CuNiO2 in C2/m / r2SCAN+U / mass per unit volume: 6.74 g/cm³ / E_hull (compound itself excluded from the hull): 62 meV atom⁻¹
Li4BaTe3 in R-3m / r²SCAN / mass per unit volume: 3.99 g/cm³ / E_hull (compound itself excluded from the hull): 14 meV atom⁻¹ / E_coh per atom: 3.31 eV/atom
NaVWO6 in P3 / r²SCAN / mass per unit volume: 5.24 g/cm³ / E_hull (compound itself excluded from the hull): 39 meV atom⁻¹ / E_coh per atom: 5.80 eV/atom
CdV2O4 in I4_1/a / r2SCAN+U / mass per unit volume: 5.59 g/cm³ / E_hull (compound itself excluded from the hull): -25 meV atom⁻¹; vs experiment: CdV2O4 (Fd-3m): density 5500 kg/m³
NaMn3O6 in Cmcm / r2SCAN+U / mass per unit volume: 3.79 g/cm³ / E_hull (compound itself excluded from the hull): 16 meV atom⁻¹
Er3NiAl2Si3 in Amm2 / r²SCAN / mass per unit volume: 7.21 g/cm³ / E_hull (compound itself excluded from the hull): 74 meV atom⁻¹ / DOS(E_F): 0.46 per eV per atom
NaLuTe2 in Fd-3m / GGA-PBE / mass per unit volume: 6.09 g/cm³ / E_hull (compound itself excluded from the hull): 8 meV atom⁻¹ / E_coh per atom: 3.77 eV/atom
Ti5Sn2S12 in P2/m / r2SCAN+rVV10 / mass per unit volume: 3.53 g/cm³ / E_hull (compound itself excluded from the hull): 37 meV atom⁻¹ / E_coh per atom: 4.87 eV/atom
lithium metagermanate in P-1 / r²SCAN / mass per unit volume: 3.41 g/cm³ / E_coh per atom: 4.70 eV/atom; vs experiment: Li2GeO3 (Cmc21): density 3.5 g/cm³ (single crystal, 293 K, ultrasonic velocity)
half-Heusler SmNiBi / GGA-PBEsol / mass per unit volume: 10.27 g/cm³
S-phase MgCuAl2 / GGA-PBE / mass per unit volume: 3.54 g/cm³ / E_hull (compound itself excluded from the hull): -47 meV atom⁻¹ / E_coh per atom: 3.16 eV/atom / DOS(E_F): 0.28 per eV per atom
LiSiO(OH)3 in P1 / r2SCAN+rVV10 / mass per unit volume: 2.07 g/cm³ / E_hull (compound itself excluded from the hull): 58 meV atom⁻¹ / E_coh per atom: 4.67 eV/atom
Th3SbN3F3 in R3m / r2SCAN+rVV10 / mass per unit volume: 8.64 g/cm³ / E_hull (compound itself excluded from the hull): 42 meV atom⁻¹ / E_coh per atom: 6.71 eV/atom
ScRh2Si in Fm-3m / r²SCAN / mass per unit volume: 8.07 g/cm³ / E_hull (compound itself excluded from the hull): 94 meV atom⁻¹ / E_coh per atom: 5.87 eV/atom / DOS(E_F): 0.50 per eV per atom
Th(SO4)2 in I-4m2 / r²SCAN / mass per unit volume: 4.74 g/cm³ / E_coh per atom: 5.36 eV/atom; vs experiment: Th(SO4)2 (phase not stated): density 4.225 g/cm³ (290 K)
ScZrTaB6 in R3m / r²SCAN / mass per unit volume: 7.28 g/cm³ / E_coh per atom: 7.08 eV/atom / DOS(E_F): 0.084 per eV per atom
Ba2CoNbO6 in C2/m / r2SCAN+U / mass per unit volume: 6.31 g/cm³ / E_hull (compound itself excluded from the hull): 36 meV atom⁻¹
K3Tl7Cl10 in Cm / r2SCAN+rVV10 / mass per unit volume: 4.57 g/cm³ / E_hull (compound itself excluded from the hull): 75 meV atom⁻¹ / E_coh per atom: 3.08 eV/atom
Cd2SiS4 in P-42m / r²SCAN / mass per unit volume: 3.76 g/cm³
Tl2Co3O8 in R-3m / r²SCAN / mass per unit volume: 8.11 g/cm³ / E_hull (compound itself excluded from the hull): 2 meV atom⁻¹ / E_coh per atom: 4.22 eV/atom / DOS(E_F): 0.16 per eV per atom
YCo4Ni in P6/mmm / r²SCAN / mass per unit volume: 7.75 g/cm³ / DOS(E_F): 0.793 per eV per atom
LiNi3SiB in P6/mmm / r²SCAN / mass per unit volume: 5.42 g/cm³ / E_coh per atom: 4.79 eV/atom / DOS(E_F): 0.297 per eV per atom
Rb2KTaSe4 in P-1, spin polarisation off / r²SCAN / mass per unit volume: 3.85 g/cm³ / E_coh per atom: 3.88 eV/atom
Mg2VReO6 in R3 / r²SCAN / mass per unit volume: 6.18 g/cm³ / E_hull (compound itself excluded from the hull): 100 meV atom⁻¹ / E_coh per atom: 5.68 eV/atom